We ran hybrid DFT (HSE06) on V_O with added F near the a-Al2O3/a-InGaZn4O7 interface (0.7 Å deep in a-Al2O3, measured from interface 1) (remark: one site in one model; includes a wider rearrangement of the stack; a lower structure may be missing; not checked against measurements) and found that its binding energy (positive if bound) relative to interstitial F 3.7 Å into the amorphous Al2O3, Fermi level at the VBM of amorphous InGaZn4O7 is 1.19 eV, its F dissociation energy to interstitial F 3.7 Å into a-Al2O3, EF at mid-gap of a-InGaZn4O7 is 1.76 eV and its Eb(F) referenced to F interstitial 3.7 Å inside a-Al2O3, bound > 0, EF = EC of a-InGaZn4O7 is 1.76 eV.